Simulation summary

We ran r2SCAN meta-GGA on the (111) face of CoPt$_3$ intermetallic in Pm$\bar{3}$m and found that its non-dissociative H$_2$S adsorption energy with the r2SCAN functional is -0.67 eV.